| Compound | Case | Functional | Remark | Minimum bond distance r_min(Hf–O) [angstrom] | Longest Hf-O bond distance [angstrom] | Minimum bond distance r_min(Hf–H) [angstrom] | Longest Hf-H bond distance [angstrom] |
|---|---|---|---|---|---|---|---|
| bare monoclinic HfO2(001) | surface Hf atom (bonded to 4 O and 2 H; 0.8 Å below the adsorbate-free surface's top heavy atom) beside reacted Si2H6 (split into H5Si2 (on Hf and O) and H (on Hf)), coverage 0.95 per nm² | r²SCAN+rVV10 | the surface is metastable, as it has a lower form; other products may be lower | 1.91 | 2.12 | 1.97 | 2.18 |